[DFT-PBEsol] ScAl2B5N8 in Cm (remark: doubtful: the cell and its end members may not have kept one structure): mixing energy relative to Al3B5N8 and Sc3B5N8 in the Cm structure = 115.2 meV/atom